DFT results

According to r²SCAN, rhombohedral CdZnSSe (R3m) has an average volume per atom of 24.0 A^3/atom.
According to PBEsol+D3(BJ), tetragonal barium peroxide (shear strain of +5.4% between the [001] and [100] directions) has a calculated Eg (direct) of 2.110 eV.
According to Stillinger-Weber (force field), trigonal Cd₃SSeTe (P3m1) has a stiffness matrix element C44 of 26.49 GPa, an isotropic Poisson ratio (VRH) of 0.268, a polycrystalline longitudinal elastic wave velocity vl of 3.948 km/s, a polycrystalline shear wave velocity of 2.223 km/s and a θD from the mean sound velocity of 240.7 K.
At the PET-MAD-S 1.6+D3(BJ) (machine-learned potential) level, tetragonal Ba₃Sn₂TiO₉ (P4/mmm) (+1.6% (100) biaxial strain) shows an average volume per atom of 13.9 A^3/atom.
At the GFN1-xTB (tight binding) level, monoclinic AlB₅P₆ (Cm) ([100] axis strained uniaxially by +1.6%) shows a CBM effective mass of 0.16 m_0.
At the GGA-PBEsol level, C15 NaAu₂ (2.5 GPa) shows a density of states within about 0.2 eV of the Fermi energy of 0.225 states/eV per atom.
According to optB88-vdW, rhombohedral Li₂TaNbO₆ (R3) ([0001] axis strained uniaxially by -2%) has a calculated Eg (direct) of 3.443 eV.
At the GGA-PBE level, monoclinic ZrTi₂NiSi₄ (Pm) shows a calculated band-gap energy of 0.00 eV.
At the GGA-PBE level, monoclinic PtNiAl₂ (P2₁) (+1.6% (010) biaxial strain) shows a strain energy of 6.287 meV per atom and a mean in-plane stress (negative in compression) of 4.475 GPa.
At the HSE06@PBE level, SnC2O6 (C222) shows a calculated Eg (direct) of 4.278 eV.
According to mBJ, cubic Ni₂GeO₄ (nickel germanate) (Fd3̄m) (ferromagnetic order) has a magnetic moment per atom of 0.57 Bohr magnetons per atom.
At the PET-OMat-S (machine-learned potential) level, alpha-cobalt (P6₃/mmc) shows a stiffness matrix element C44 of 80.29 GPa. Experimentally, it has a C44 of 75.3 GPa (hcp, single crystal, 298 K).